We ran r²SCAN on AlSiPN$_4$ in R$\bar{3}$, rhombohedral and found that its density is 3.20 g/cm³ and its cohesive energy is 5.54 eV/atom.

When CrB-type YGe in Cmcm (spin-orbit: if heavy) is calculated with linear response in r2SCAN, the electron-phonon coupling λ is 0.32.